Calculated properties

Compound, Symmetry, System, Theory, Result
AlCo2Nb, "P4/mmm, tetragonal", fixed NbRu2Al cell, PBEsol, free-carrier plasma energy in the c direction 3.419 eV; direction-averaged resistivity scaling figure of merit (ρ0λ) 17.65 10⁻¹⁶ Ω m²; ab-plane ρ × λ 16.05 10⁻¹⁶ Ω m²; ρλ figure of merit for c-axis transport 22.05 10⁻¹⁶ Ω m²
CaF2, "Fm-3m, cubic", under biaxial strain of -1% in the (001) plane, PBE+D3(BJ), electron effective mass m* 0.55 m0